Simulation summary

With hybrid DFT (HSE06), we obtain for a boron–boron defect pair (B(Si)–B(Si)) in alpha-quartz SiO2 in P3_221 (q = -1, S = 1/2, approximately C1 symmetry) a total net spin on boron atoms of -0.02 electrons, a total net spin on oxygen atoms of 1.02 electrons and a total net spin on silicon atoms of 0.00 electrons.